First-principles data

| compound | system | method | remark | result |
|---|---|---|---|---|
| bare Ru(0001) | P atom (bonded to 3 Cl, and to Ru of the surface) of intact adsorbed PCl3, coverage 0.99 per nm² | PBEsol ΔSCF on r2SCAN+rVV10 geometries | not checked against measurements; at best metastable, as a reacted form is lower | core-level P 2p3/2 binding-energy shift (relative to P bonded to 3 Cl in gaseous PCl3, after adding the adsorbate-free surface's work function) -3.25 eV |
| clean Cu(111) | P atom (bonded to 3 N, and to Cu of the surface) of intact adsorbed P(NMe2)3, coverage 1.14 per nm² | r2SCAN ΔSCF on r2SCAN+rVV10 geometries | not checked against measurements | core-level P 2p3/2 binding-energy shift (relative to P bonded to 3 N in gaseous P(NMe2)3, after adding the adsorbate-free surface's work function) 0.52 eV; initial-state part of the P 2p3/2 shift (relative to P bonded to 3 N in gaseous P(NMe2)3, after adding the adsorbate-free surface's work function) 2.82 eV; final-state (screening) part of the P 2p3/2 shift (relative to P bonded to 3 N in gaseous P(NMe2)3, after adding the adsorbate-free surface's work function) -2.30 eV |